transition-state theory on optB88-vdW//r²SCAN+rVV10 predicts that the reaction Hf(NMe2)4 → Hf(NMe2)3* + NMe2* (Hf(NMe2)4 = tetrakis(dimethylamido)hafnium) on amorphous HfO2 with 6.7 × 10¹⁴ F atoms/cm² (1.19 nm² cell, gas at 10 Pa) (remark: r2SCAN+rVV10 missed its lab check on sticking probabilities; a lower path may exist; one patch of a glass that a learned potential made; the saddle may be that of another motion; the slab has a lower form) has a Arrhenius activation energy of the reaction from the adsorbed state (250 °C) of 1.20 eV, a log10 of the rate constant of the reaction from the adsorbed state in s⁻¹ (250 °C) of 3.8, a log10 of the reverse rate constant in s⁻¹ (250 °C) of 0.8 and a log10 of the forward rate per site in s⁻¹, ignoring the reverse reaction (250 °C) of 3.6.
r²SCAN+rVV10 gives the reaction O-H* + Ru(PhEt)(Et-chd) → O-Ru(Et-chd)(PhEt·H)* (Ru(PhEt)(Et-chd) = (1-ethyl-1,4-cyclohexadiene)(ethylbenzene)ruthenium) on TiN(111), with a full layer of O in the places of the next N, and H on one O in three (0.93 nm² cell) (remark: not checked against measurements; the path runs on past a lower product) a reaction energy (from the separated reactants to the adsorbed products) of -0.28 eV.
transition-state theory on optB88-vdW//r²SCAN+rVV10 gives the reaction [C5H14NSi]* + Si(OH)(OtBu)3 → OH* + [C5H14NSi]Si(OtBu)3* (Si(OH)(OtBu)3 = tris(tert-butoxy)(hydroxy)silane) at a full inhibitor layer of (dimethylamino)trimethylsilane (bound by SiMe3(NMe2) → SiC5H14N* + ½ H2; 2.0 per nm²) on bare W(110) (1.48 nm² cell, gas at 10 Pa) (remark: not checked against measurements; from a constrained structure, not a true saddle; the final products' energy is unknown; with estimated vibrations) a log10 of the net rate per site in s⁻¹, ignoring competing reactions (150 °C) of -44.6, a log10 of the net rate per site in s⁻¹, ignoring competing reactions (250 °C) of -36.9 and a log10 of the net rate per site in s⁻¹, ignoring competing reactions (350 °C) of -31.7.
transition-state theory on r²SCAN+rVV10 gives the reaction O-H* + Ru(EtCp)(dmpd) → O-Ru(EtCp)* + Hdmpd (Ru(EtCp)(dmpd) = (2,4-dimethylpentadienyl)(ethylcyclopentadienyl)ruthenium) at a full inhibitor layer of bis(dimethylamino)dimethylsilane (bound by SiMe2(NMe2)2 + H* → SiC4H12N* + C2H7N; 0.7 per nm²) on methylated amorphous SiO2 (a model of SiOCH), with 2.8 Si-CH3 and 1.4 OH per nm² (1.45 nm² cell, gas at 10 Pa) (remark: not checked against measurements; a spectator ligand has slipped on or left its metal; from a constrained structure, not a true saddle; one patch of a glass that a learned potential made; the slab may have a lower form; the top may be a constrained point on the way into the layer; with estimated vibrations) a log10 of the rate constant of the reaction from the adsorbed state in s⁻¹ (250 °C) of -3.4 and a log10 of the reverse rate constant in s⁻¹ (250 °C) of 5.7.